First-principles data

formula & system & functional & remark & result \\
\hline
amorphous SiO2 with 1.4 free OH per nm² & ligand transfer O* + COF2 → O-COF* + F*, which hands F to a top Si atom (originally bonded to 4 O), 1.45 nm² cell & r2SCAN+rVV10 & not checked against measurements; one patch of a glass that a learned potential made; the site is in a strained three-membered ring; the surface is metastable, as it has a lower form & barrier height measured from the adsorbed state 1.23 eV; ETS relative to the separated reactants 0.84 eV; Ea,rev 3.15 eV; overall energy barrier (largest energy rise from any state to any later state) 1.23 eV \\
oxygen vacancy in amorphous In–Ga–Zn–O (In:Ga:Zn = 1:3:2) & mean over sites & HSE06 (relaxed in HSE06) & a learned potential made the glass; not checked against measurements; the RPA puts such levels lower in energy & (0/+2) transition level below the conduction band 0.30 eV; (+2/0) charge transition level below the conduction band minimum, after any downhill hop in each charge state 0.15 eV; depth of the +2/0 charge-transition level below the conduction-band minimum, same site for both charge states 0.42 eV \\
pristine Pd(111) & ordered monolayer of the thiol C10H5F17S (R-SH → RS* + ½ H2, R = 1H,1H,2H,2H-perfluorodecyl), 3.05 molecules per nm², 1 per cell & BEEF-vdW on rev-vdW-DF2 geometries & not checked against measurements; r2SCAN+rVV10's magnetism here may be an artefact & average reaction energy per adsorbate (uncoated surface and gas as reference, negative = favourable) -1.74 eV; work function Φ of the uncoated substrate 5.48 eV \\
SnO2 (amorphous) & one Ne atom, at one cell's bottleneck, in a ring of 4 Sn and 4 O atoms, centred 0.65 Å from the nearest atom of the undisturbed glass, closest contact Ne to O 2.18 Å, at the transition state & r2SCAN+rVV10 & a learned potential made the glass; bonds of the glass change & net Bader charge of the neon atom -0.06 e; maximum atomic displacement of the glass 1.57 Å; E_strain (glass) 2.01 eV \\